compound	space group	system	functional	remark	computed band gap [eV]
rhombohedral Rb₃WO₃F₃	R3, rhombohedral	-	LDA	-	4.51
orthorhombic Co₄HfNbSi₄	Cmmm, orthorhombic	keeping the Co₄HfZrSi₄ lattice	r²SCAN+rVV10	-	0.00
CdHgZn2S4	Cm	at 6 GPa	r2SCAN	-	1.56
LiBrF4	I-4	-	PBEsol	-	3.38
orthorhombic SiGeO₄	C222₁, orthorhombic	-	M05-2X	-	9.89
rhombohedral Pb₃CdS₂Se₂	R3m, rhombohedral	-	DD-r²SCANH	-	1.12
tetragonal Sn₅S₂Se₃	I4/mmm, tetragonal	keeping the Pb₅S₂Se₃ lattice	r²SCAN50	doubtful: the cells may differ in a second way, such as a distortion that only some of them made, so their differences needn't come from the stated change	1.49
orthorhombic Pd₂CuSn	Fmmm, orthorhombic	-	PBEsol	-	0.00